compound  space group  functional  result
Al6NiCo3W6  P-6  PBEsol  density of states within about 0.4 eV of the Fermi energy 0.747 states/eV per atom; ΔE_mix vs. P-62m W3Co2Al3 and P-62m W3Ni2Al3 -0.986 meV/atom
Al3NiCoRu  P4mm  HSE06  density of states within about 0.4 eV of the Fermi energy 0.215 states/eV per atom